Simulation summary

| Crystal | Symmetry | Method | Heat of formation [eV per atom] |
|---|---|---|---|
| Sr3IO7 | Cm, No. 8 | DFT-r2SCAN | -1.9 |
| NaCdVO4 | Cmcm, No. 63 | DFT-r2SCAN | -2.1 |
| Tl5AsTe | P21/m, No. 11 | r2SCAN+rVV10 | -0.1 |
| FrZnAmTe3 | Cmcm, No. 63 | r2SCAN+rVV10 | -1.1 |
| La2NF | R-3m, No. 166 | DFT-r2SCAN | -2.3 |
| BaIr6In12 | R-3m, No. 166 | DFT-r2SCAN | -0.3 |
| CaSc4S6 | Cmcm | DFT-r2SCAN | -2.2 |
| C10H20F2N2O2Si2 | P21/c | r2SCAN+rVV10 | -0.5 |
| Ru6Ga5Al | Cmmm, No. 65 | DFT-r2SCAN | -0.4 |
| CuB4O7 | Cmcm | DFT-r2SCAN | -2.3 |
| Ba7AgGa5Se15 | P31c, No. 159 | r2SCAN+rVV10 | -1.6 |
| Rb2SmHoTe4 | P2/m, No. 10 | r2SCAN+rVV10 | -1.7 |
| In2UTe3 | C2/m, No. 12 | r2SCAN+rVV10 | -0.6 |
| NiCo4VS8 | R3m, No. 160 | DFT-r2SCAN | -0.6 |
| MnRuIr2 | P4/mmm, No. 123 | DFT-r2SCAN | -0.2 |
| KNaCuP | P21/m, No. 11 | DFT-r2SCAN | -0.4 |
| C32H30N6O6V2 | P-1 | r2SCAN+rVV10 | -0.3 |
| FeNiIr2 | I4/mmm, No. 139 | DFT-r2SCAN | -0.1 |
| K3Pr2HoSe6 | C2/m, No. 12 | r2SCAN+rVV10 | -2.0 |
| LiScW2O8 | C2/c | DFT-r2SCAN | -2.7 |
| Ca2Ru2Rh3B4 | Fmmm | DFT-r2SCAN | -0.6 |
| Na4Ho3TmSe8 | R-3m, No. 166 | r2SCAN+rVV10 | -2.0 |
| LaPd7P2 | I4/mmm | DFT-r2SCAN | -0.6 |
| Sr2Zn3Ga2 | C2/m, No. 12 | DFT-r2SCAN | -0.3 |